[r²SCAN ΔSCF on r²SCAN+rVV10 geometries] adsorbate-free Rh (111) facet, surface Rh atom (bonded to 9 Rh, and to O of the adsorbate; 0.1 Å above the adsorbate-free surface's top heavy atom; one of 6 alike) beside reacted O3 (split into O (on Rh) and O2 (on Rh)), coverage 1.01 per nm² (remark: other products may be lower): Rh 3d5/2 core-level binding energy (CLBE, Fermi-level reference, aligned to one measured peak) = 307.08 eV, rhodium 3d5/2 core-electron binding energy shift (ΔCEBE) from the same level in the substrate = -0.14 eV, initial-state term of ΔEB(Rh 3d5/2) relative to the substrate line = -0.23 eV, ΔBE_final(Rh 3d5/2) vs. substrate peak = 0.09 eV